Computed values

| crystal | space group | theory | result |
|---|---|---|---|
| benitoite-type BaSi4O9 | - | r²SCAN | shear modulus G 81.7 GPa; E 207 GPa; Poisson ratio 0.27; density ρ 3.80 g/cm3; inverse volume compressibility 146 GPa; elastic anisotropy (universal index) 0.07 |
| orthorhombic ZnCO3 (zinc carbonate) | #62 | r²SCAN | mean Bader effective charge QB of Zn 1.47 e; mean Bader effective charge QB of C 2.38 e; mean Bader effective charge QB of O -1.28 e |
| CsAcHfS4 | P21/m | r²SCAN+rVV10 | convex hull distance ΔE_hull 106 meV/atom; cohesive energy 5.36 eV/atom; density ρ 4.88 g/cm3; formation energy per atom including spin-orbit coupling -1.984 eV/atom |
| monoclinic AuFeLa3 | #12 | r²SCAN | Fermi-level DOS projected onto La 5d orbitals (per eV per La atom) 0.88; Fermi-level DOS projected onto La 4f orbitals (per eV per La atom) 0.094; Fermi-level DOS projected onto Fe 3d orbitals (per eV per Fe atom) 0.69; Fermi-level DOS projected onto Au 5d orbitals (per eV per Au atom) 0.060 |